DFT results

Crystal, System, Method, Remark, Quadrupole coupling C_Q of ¹⁷O [MHz], Field-gradient asymmetry η
amorphous InGaZnO4 with a low mass density of 5.53 g cm⁻³, "O atom (of a hydroxyl; neighbours Zn at 1.96 Å (which has 5 O), Zn at 2.11 Å (5 O), In at 2.26 Å (5 O); H at 0.974 Å; 0.97 Å from the defect) at interstitial H (charge +1; as a hydroxyl; nearest metals Zn at 2.3 Å, Zn at 2.4 Å, In at 2.5 Å, Ga at 2.7 Å and Ga at 3.4 Å)", DFT (r2SCAN), such values missed their lab check; a learned potential made the glass, -5.00, 0.52